compound & space group & functional & calculated energy gap [eV] & measured \\
\hline
HfMoN2 & P-3m1 & rev-vdW-DF2 & 0.0 & - \\
rhombohedral barium titanate & - & hybrid DFT (HSE06) & 4.0 & BaTiO3 (perovskite, P4mm): band gap = 3.3 eV (approximate) \\